Calculated properties

ScInGaN3 in P3m1, -2.4% biaxial strain in the (10-10) plane, other dimensions held; SCAN; energy relative to the unstrained cell: 22.75 meV/atom; mean in-plane stress, positive in tension: -13.78 GPa
HfZrO4 in P-4m2, -3% biaxial strain in the (001) plane, other dimensions held; GGA-PBEsol; energy relative to the unstrained cell: 42.05 meV/atom; mean in-plane stress, positive in tension: -21.36 GPa
ordered Sr0.5Ba0.5ZrO3 in P4/mmm, under uniaxial strain of -0.75% in the [100] direction; rigid-ion Morse (force field); energy relative to the unstrained cell: 0.954 meV/atom; uniaxial stress, positive in tension: -2.832 GPa
ordered InTe0.25Se0.375S0.375 in P3m1, under uniaxial strain of +1.6% in the [1-100] direction; PET-MAD-S 1.6+D3(BJ) (machine-learned potential); energy relative to the unstrained cell: 1.293 meV/atom; uniaxial stress, positive in tension: 0.877 GPa
PdAuPb4 in I422, biaxial ε_∥ = -2.4%, (001) plane; GGA-PBE (remark: doubtful); energy relative to the unstrained cell: 6.528 meV/atom
ordered Zr0.125Ti0.875N in C2/m, (001) plane strained biaxially by +1%, remaining dimensions unchanged; GFN1-xTB (tight binding); energy relative to the unstrained cell: 3.885 meV/atom; mean in-plane stress, positive in tension: 5.081 GPa
TiGeO4 in Cmmm, biaxial ε_∥ = -1.6%, (001) plane; optB88-vdW; energy relative to the unstrained cell: 6.289 meV/atom; mean in-plane stress, positive in tension: -6.033 GPa
CdZn2O3 in Imm2, biaxial ε_∥ = +1.5%, (100) plane; PBE+D4; energy relative to the unstrained cell: 3.406 meV/atom; mean in-plane stress, positive in tension: 2.747 GPa
ordered GaTe0.25Se0.75 in P3m1, under uniaxial strain of +0.75% in the [1-100] direction; PET-OMAD-S+D3(BJ) (machine-learned potential); energy relative to the unstrained cell: 0.322 meV/atom; uniaxial stress, positive in tension: 0.572 GPa
SnSi3Ge4 in Amm2, +1.2% biaxial strain in the (001) plane; GFN1-xTB (tight binding); energy relative to the unstrained cell: 2.122 meV/atom; mean in-plane stress, positive in tension: 1.148 GPa
face-centered cubic gold, biaxial ε_∥ = -1.5%, (001) plane; PET-OMat-S (machine-learned potential); energy relative to the unstrained cell: 0.432 meV/atom; mean in-plane stress, positive in tension: -0.164 GPa
wurtzite CdTe in P63mc, +1% biaxial strain in the (0001) plane; PET-OMat-S (machine-learned potential); energy relative to the unstrained cell: 1.435 meV/atom; mean in-plane stress, positive in tension: 0.627 GPa
Cs2ZnS2 in Ibam, (001) plane strained biaxially by +4.5%, remaining dimensions unchanged; LDA; energy relative to the unstrained cell: 17.55 meV/atom; mean in-plane stress, positive in tension: 1.887 GPa
ordered PtPdGe0.5Si1.5 in Pm, applied [100]–[010] shear of +1.5%; MACE-MPA-0 (machine-learned potential); energy relative to the unstrained cell: 0.660 meV/atom; shear stress: 0.917 GPa
B2 CoGa, under uniaxial strain of -2.4% in the [110] direction; PET-OMAD-S (machine-learned potential); energy relative to the unstrained cell: 1.877 meV/atom; uniaxial stress, positive in tension: -1.847 GPa
Li2F in P-3m1, under uniaxial strain of +0.8% in the [11-20] direction; GGA-PBEsol; energy relative to the unstrained cell: 0.019 meV/atom; uniaxial stress, positive in tension: 0.542 GPa
ordered In0.75Ga0.25As0.5Sb0.5 in Cm, (010) plane strained biaxially by +2.4%, remaining dimensions unchanged; LDA; energy relative to the unstrained cell: 12.91 meV/atom; mean in-plane stress, positive in tension: 2.810 GPa
LaCo2As2 in I4/mmm, biaxial ε_∥ = -1.5%, (001) plane; SevenNet-0 (machine-learned potential); energy relative to the unstrained cell: 0.988 meV/atom; mean in-plane stress, positive in tension: -0.598 GPa
Sn2GeSeTe2 in P-3m1, applied [0001]–[1-100] shear of +3.6%; PET-OMat-S (machine-learned potential); energy relative to the unstrained cell: 5.044 meV/atom; shear stress: 1.548 GPa
ScPb2TaO6 in Pmm2, +2% biaxial strain in the (001) plane; CHGNet 0.3.0 (machine-learned potential); energy relative to the unstrained cell: 7.462 meV/atom; mean in-plane stress, positive in tension: 4.141 GPa
RuCoNi2Si8 in P2/m, (001) plane strained biaxially by -4.5%, remaining dimensions unchanged; PET-OMat-S (machine-learned potential); energy relative to the unstrained cell: 64.66 meV/atom; mean in-plane stress, positive in tension: -18.79 GPa
orthorhombic niobium oxyphosphate in Pnma, under uniaxial strain of -1% in the [100] direction; GGA-PBEsol; energy relative to the unstrained cell: 0.891 meV/atom; uniaxial stress, positive in tension: -1.770 GPa
ZrTiV4Si12 in P2, +2.25% shear strain between [100] and [010]; MACE-MPA-0 (machine-learned potential); energy relative to the unstrained cell: 2.509 meV/atom; shear stress: 2.641 GPa
CsRbSnBr2Cl4 in I-4m2, applied [100]–[001] shear of +1.5%; MACE-MPA-0 (machine-learned potential); energy relative to the unstrained cell: 0.137 meV/atom; shear stress: 0.084 GPa